First-principles data

With r²SCAN, we obtain for Hf2ZrWNi2Si6 [Cm, #8] a volume of 15.3 Å^3/atom.
With GW (G₀W₀@PBE), we obtain for mercury(II) bromide [Cmc2_1, #36] a calculated lowest direct bandgap of 3.693 eV. In the lab, it shows a band gap of 3.5 eV (end member of Hg(Br,I)2 series).
With r²SCAN, we obtain for TaNbN2 (tantalum niobium nitride) [Pm, #6] (42% unlike-species pairs, Pm ordering) a formation energy per atom of -1.38 eV/atom.
With r²SCAN, we obtain for Ag2SiSeTe2 [Cmc2_1, #36] (+1.6% biaxial (100) strain at constant perpendicular cell length) a calculated E_gap of 0.47 eV.
Calculations on PuGa2 [P6/mmm] (+2.25% biaxial strain in the (11-20) plane, other dimensions held) with mTASK yield a near-Fermi-level density of states (DOS, window half-width ≈ 0.2 eV) of 0.945 states/eV per atom, a Fermi velocity averaged over the Fermi surface of 2.335 10⁵ m/s, a spin polarization around the Fermi energy of 64.29 % and a largest atomic spin magnetic moment of 5.657 μ_B.
With GLLB-SC, we obtain for Ba3SrZn3F14 (barium strontium zinc fluoride) [P31m, #157] a calculated E_gap of 8.80 eV.
With rev-vdW-DF2, we obtain for B4NP2As [Pmm2] (at 3 GPa) a calculated E_gap of 0.00 eV.
Calculations on C4H12Br6O4Ta2 [P-1, #2] with rVV10 (remark: doubtful) yield a hole effective mass (harmonic mean over directions) of 4.721 m_e.
With PBEsol, we obtain for the Sc-Co-Pd-Zn compound Sc4Co2PdZn [R-3m, #166] (↑↓↑↓ spin stacking of (0001) planes) a calculated E_gap of 0.00 eV.
Calculations on VRu2MoN4 (vanadium ruthenium molybdenum nitride) [P3m1, #156] with BLYP yield a calculated E_gap of 0.00 eV.
With PBEsol, we obtain for the Ta-Hf-W compound TaHfW2 [Fm-3m, #225] (keeping the TaNbW2 lattice) a near-Fermi-level density of states (DOS, window half-width ≈ 0.2 eV) of 1.019 states/eV per atom, a Fermi velocity averaged over the Fermi surface of 6.232 10⁵ m/s, a shear modulus (VRH average) of 84.91 GPa, a Hill Young's modulus EH of 229.9 GPa, a C11 of 368.8 GPa and a C12 of 208.7 GPa.
With AM05, we obtain for HfMoCN [R3m, #160] a volume of 10.8 Å^3/atom.
With rVV10, we obtain for NiOF3 [C2/m, #12] (-2.4% uniaxial deformation along [010], cell otherwise fixed) (remark: doubtful: the cell isn't fully relaxed) a largest atomic spin magnetic moment of 1.887 μ_B, a ΔE vs. the undeformed cell of 2.588 meV per atom and a uniaxial stress σ (positive in tension) of -2.881 GPa.
With SG4, we obtain for MgScRhPt [P-42m] a formation energy per atom of -0.88 eV/atom.
Calculations on ScTiTa2O8 (scandium titanium tantalum oxide) [P2, #3] with PBEsol+DMFT yield a max. long-lived d moment (PM state) of 0.933 μ_B and a maximum instantaneous local moment of a d shell of 1.323 μ_B.
Calculations on PdHBr6 [C2/m, #12] with LDA (remark: doubtful: it includes the strain energy of another functional's geometry) yield a formation energy per atom of -0.45 eV/atom.